DFT results

Compound  Space group  Functional  Remark  ΔE_mix vs. I222 SrAg2AlSe4 and I222 SrLi2AlSe4 [meV atom⁻¹]
Sr2Li3AgAl2Se8  P2  r2SCAN  doubtful: it includes the strain energy of another functional's geometry  -35.95